Computed values

a-InGaZnO4 (cooling rate 3 K/ps), O atom (bonded to 1 In, 1 Ga and 2 Zn at 1.90 to 2.30 Å), defect-free quenched configuration #3
functional: HSE06 on r2SCAN geometries
remark: such values missed their lab check; a learned potential made the glass
¹⁷O C_Q: -3.35 MHz